{"compound": "trigonal MgZn₇O₈ (magnesium zinc oxide)", "space_group": "#156", "system": "(213̄0) surface plane", "method": "r2SCAN meta-GGA", "surface energy per unit area [J/m^2]": 1.22}
{"compound": "D03 Ta₃W (210) surface", "method": "r2SCAN meta-GGA", "surface energy per unit area [J/m^2]": 3.03}